Compound	Case	Method	sum of the sphere-projected local magnetic moments on the TiO2 at 8.63 fs [μB]	sum of the sphere-projected local magnetic moments on the TiO2 at 17.86 fs [μB]	sum of the sphere-projected local magnetic moments on the TiO2 at 27.6 fs [μB]	sum of the sphere-projected local magnetic moments on the TiO2 at 40.03 fs [μB]	sum of the sphere-projected local magnetic moments on the TiO2 at 53.67 fs [μB]	sum of the sphere-projected local magnetic moments on the TiO2 at 69.93 fs [μB]
O-substituted TiN(100) (2.8 O per nm² on N sites), initially bare	recoil ejection of TiO2 from the surface, outward-normal kick to the whole TiO2 group incl. shared ligands, 3 Ti-N and 8 O-Ti bonds to the surface, Ti 0.22 Å below the highest atom, 0.71 nm² cell, 0 K, one trajectory, 16.18 eV recoil	r2SCAN molecular dynamics	0.70	0.91	0.91	0.66	0.46	1.00